CuIn$_{3}$Sb$_{2}$Te$_{2}$ (P$\bar{4}$m2, tetragonal) by r²SCAN => r2SCAN-calculated gap in the absence of spin-orbit effects 0.15 eV
AcBrClF (R3m) by r²SCAN => r2SCAN-calculated gap in the absence of spin-orbit effects 5.05 eV
CaAsO$_{3}$ (P$\bar{1}$, triclinic) by r²SCAN => r2SCAN-calculated gap in the absence of spin-orbit effects 4.41 eV
Cs$_{2}$SrMgF$_{6}$ (P4/mmm, tetragonal) by r²SCAN => r2SCAN-calculated gap in the absence of spin-orbit effects 7.40 eV
La$_{3}$YTe$_{6}$ (P2$_{1}$/c, monoclinic) by r²SCAN => r2SCAN-calculated gap in the absence of spin-orbit effects 1.44 eV
C$_{38}$H$_{32}$As$_{2}$ (C2, monoclinic) by r²SCAN => r2SCAN-calculated gap in the absence of spin-orbit effects 3.70 eV
C$_{12}$H$_{18}$N$_{2}$O$_{2}$ (P2$_{1}$/c, monoclinic) by r²SCAN => r2SCAN-calculated gap in the absence of spin-orbit effects 5.06 eV
YBi(AsO$_{4}$)$_{2}$ (I$\bar{4}$m2, tetragonal) by r²SCAN => r2SCAN-calculated gap in the absence of spin-orbit effects 3.90 eV
CaHf$_{2}$TeO$_{8}$ (Cmmm, orthorhombic) by r²SCAN => r2SCAN-calculated gap in the absence of spin-orbit effects 2.95 eV
HfIrCuSn (F-43m) by r²SCAN => r2SCAN-calculated gap in the absence of spin-orbit effects 0.23 eV
K$_{2}$TlIrBr$_{6}$ (R$\bar{3}$, rhombohedral) by r²SCAN => r2SCAN-calculated gap in the absence of spin-orbit effects 1.76 eV
ZrAuAl (F$\bar{4}$3m, cubic) by r²SCAN => r2SCAN-calculated gap in the absence of spin-orbit effects 0.74 eV
C3H6N10O (P21/c) by r²SCAN => r2SCAN-calculated gap in the absence of spin-orbit effects 1.09 eV
SnHgAg2Te2Se2 (C2) by r²SCAN => r2SCAN-calculated gap in the absence of spin-orbit effects 0.13 eV
CaAl$_{2}$Te$_{4}$ (Cccm, orthorhombic) by r²SCAN => r2SCAN-calculated gap in the absence of spin-orbit effects 1.78 eV
C$_{5}$H$_{9}$N$_{2}$O$_{8}$Y (C222$_{1}$, orthorhombic) by r²SCAN => r2SCAN-calculated gap in the absence of spin-orbit effects 5.12 eV